Simulation summary

Compound; System; Method; Remark; Separation between the Ti under attack and the departing O [Å]; d(Ti–Br) between the attacked atom and the Br from the molecule [Å]; Separation between the incoming molecule's Br and the transferred H [Å]; Distance between the leaving O and the transferred H [Å]
a-TiO2; reaction Ti-O + HBr → Ti-Br + H-O of one molecule with one Ti-O bond, product of attack on a representative 1.77 Å Ti–O bond, attacked Ti initially coordinated by 6 O, leaving O by 2 Ti at 155° to that bond; r2SCAN+rVV10; "a learned potential made the glass; other bonds change too; the molecule splits at another bond first; the attacked bond doesn't fully break"; 1.98; 2.57; 3.52; 1.00